DFT results

With hybrid DFT (HSE06), we obtain for the V_{Mg} (q = 0) defect (site 2 of 3) in SrMg6In6 [C2/m] (26-atom cell, from the pure elements) (remark: doubtful: it includes the strain energy of another functional's geometry) a defect formation energy of 0.7 eV. Calculations on a neutral Te vacancy (next to 3 Cd and 1 Zn) in Cd3ZnSTe3 [Amm2] (32-atom cell, from the pure elements) with BLYP (remark: doubtful: it includes the strain energy of another functional's geometry) yield a defect formation energy of 1.0 eV. With SevenNet-l3i5 (machine-learned potential), we obtain for the V_{As} (q = 0) defect (site 3 of 4) in a sheet of SiAs2 (48-atom cell, As-rich) a defect formation energy of 1.0 eV. Calculations on the v_{Nb} (q = 0) defect (site 2 of 2) in Nb2WVS8 [Pmm2] (24-atom cell, from the pure elements) with rVV10 (remark: doubtful: the cell, or its vacuum, may be too small for this result) yield a defect formation energy of 4.6 eV. With PET-OMat-S (machine-learned potential), we obtain for a neutral Co-on-Mn antisite (site 3 of 3) in Mn5Co3 [Cmmm] (32-atom cell, Mn-rich) a defect formation energy of 0.6 eV. With rev-vdW-DF2, we obtain for the V_{Ge} (q = 0) defect (next to 3 Co and 6 Mn) in MnCoGe [P31m] (27-atom cell, from the pure elements) (remark: doubtful: it includes the strain energy of another functional's geometry) a defect formation energy of 2.5 eV. Calculations on the Sc_{Ru} (q = 0) defect in Sc3RuAl2 [P4/mmm] (24-atom cell, from the pure elements) with PET-OMat-S (machine-learned potential) yield a defect formation energy of 2.2 eV. Calculations on neutral antisite vanadium on the manganese sublattice in V4W3Mn [P4/mmm] (32-atom cell, from the pure elements) with DFT (r2SCAN) yield a defect formation energy of 0.0 eV.